Computed values

compound	case	theory	remark	entropy change from crystal to vapour at 298 K and a pressure of 1 bar [J/(mol K)]
the sublimation CdCl2(s) → CdCl2(g)	layered structure, space group R-3m, 1 formula unit per primitive cell	rev-vdW-DF2	this method missed its lab check on differences between like compounds; probably too high, as the crystal has no thermal expansion or disorder	169
solid Si8H8O12 (SMILES O1[SiH]2O[SiH]3O[SiH]4O[SiH]1O[SiH]1O[SiH](O2)O[SiH](O3)O[SiH](O4)O1)	molecular crystal, space group R-3, 1 formula unit per primitive cell	rev-vdW-DF2	this method missed its lab check on differences between like compounds; probably too high, as the crystal has no thermal expansion or disorder	200
solid C3H9B3Cl3N3 (SMILES CN1B(Cl)N(C)B(Cl)N(C)B1Cl)	crystal of discrete molecules packed in P$\bar{1}$, 4 f.u. in the primitive cell	rev-vdW-DF2	this method missed its lab check on differences between like compounds; probably too high, as the crystal has no thermal expansion or disorder	203
solid Ru(C5H4Me)(CO)2Cl	crystal of discrete molecules packed in P21/c, 4 f.u. in the primitive cell	rev-vdW-DF2	this method missed its lab check on differences between like compounds; probably too high, as the crystal has no thermal expansion or disorder	201
solid HfBr4	molecular crystal, space group Pa-3, 8 formula units per primitive cell, hypothetical packing copied from the Ti analogue	rev-vdW-DF2	this method missed its lab check on differences between like compounds; probably too high, as the crystal has no thermal expansion or disorder; the real compound may be bridged, and far less volatile	161
solid Ni(C14H23)2 (C14H23 has SMILES CC(C)c1cc(C(C)C)c(C(C)C)[cH-]1)	molecular crystal, space group P$\bar{1}$, Z = 1 in the primitive cell	rev-vdW-DF2	this method missed its lab check on differences between like compounds; probably too high, as the crystal has no thermal expansion or disorder	245
solid In(C7H13N2)(Me)2 (C7H13N2 has SMILES CN=C(C)C=C(C)[N-]C)	molecular crystal, space group P21212, hypothetical packing copied from the Al analogue	rev-vdW-DF2	this method missed its lab check on differences between like compounds; probably too high, as the crystal has no thermal expansion or disorder; the real compound may be bridged, and far less volatile; a very soft mode may overstate the entropy and pressure	219
solid In(C5H10NOS)(Et)2 (C5H10NOS has SMILES CCN(CC)C(=O)[S-])	molecules joined by long bonds, space group P21/c, 4 formula units per primitive cell	rev-vdW-DF2	this method missed its lab check on differences between like compounds; probably too high, as the crystal has no thermal expansion or disorder	269
reaction (1/2) Mn₂(CO)₁₀(cr) → MnC₅O₅(g)	C2/c molecular crystal with 2 formula units in the primitive unit cell	rev-vdW-DF2	this method missed its lab check on differences between like compounds; probably too high, as the crystal has no thermal expansion or disorder	214
solid-phase Si$_{2}$Br$_{6}$	molecular crystal, space group C2/m, Z = 1 in the primitive cell	rev-vdW-DF2	this method missed its lab check on differences between like compounds; probably too high, as the crystal has no thermal expansion or disorder	181
solid In2(tmeda)(Me)6	molecular solid, space group: P21/c, formula units per primitive cell: 2, packing: hypothetical, from the Ga analog	rev-vdW-DF2	this method missed its lab check on differences between like compounds; probably too high, as the crystal has no thermal expansion or disorder; the real compound may be bridged, and far less volatile; a very soft mode may overstate the entropy and pressure	271
solid SiCl4	molecular crystal, space group P21/c, 4 formula units per primitive cell, hypothetical packing copied from the Ge analogue	rev-vdW-DF2	this method missed its lab check on differences between like compounds; probably too high, as the crystal has no thermal expansion or disorder	151
solid-phase Hf(C$_{5}$H$_{5}$)$_{2}$Cl$_{2}$	molecular solid, space group: P$\bar{1}$, formula units per primitive cell: 4, packing: hypothetical, from the Zr analog	rev-vdW-DF2	this method missed its lab check on differences between like compounds; probably too high, as the crystal has no thermal expansion or disorder	204
sublimation 1/2 Al2(OtBu)6(s) → AlC12H27O3(g)	molecular crystal, space group P-1, 1 formula unit per primitive cell, hypothetical packing copied from the In analogue, an ordered model of a disordered crystal	rev-vdW-DF2	this method missed its lab check on differences between like compounds; probably too high, as the crystal has no thermal expansion or disorder	260
solid BBr3	molecular crystal, space group P63/m, 2 formula units per primitive cell	rev-vdW-DF2	this method missed its lab check on differences between like compounds; probably too high, as the crystal has no thermal expansion or disorder; the crystal's vibrations may need more k-points	151
sublimation 1/2 Al2(C6H12NO)2(Me)4(s) → AlC8H18NO(g) (C6H12NO has SMILES CC([O-])=NC(C)(C)C)	molecular crystal, space group C2	rev-vdW-DF2	this method missed its lab check on differences between like compounds; probably too high, as the crystal has no thermal expansion or disorder	221